First-principles data

otherwise clean Si(001)-2×1, reaction SiH3* → SiH2* + H* (decomposition of an adsorbed fragment; the group's H moves to a surface Si atom that is three or more bonds from its site, and its Si atom bonds to a surface Si atom that is two bonds from its site) at the two atoms of one dimer (Si-SiH3 and Si-H), 2.36 nm² cell
functional: transition-state theory on RPBE//r2SCAN+rVV10
remark: r2SCAN+rVV10 missed its lab check on barriers; a bare dimer is flat rather than buckled in some state; a spin crossing wasn't calculated
log10 of the rate coefficient for crossing the barrier, in s⁻¹, at 400 °C: 3.9
log10 of the rate coefficient for crossing the barrier, in s⁻¹, at 600 °C: 5.9
log10 of the rate coefficient for crossing the barrier, in s⁻¹, at 800 °C: 7.1
log10 of the rate coefficient for crossing the barrier, in s⁻¹, at 1000 °C: 8.0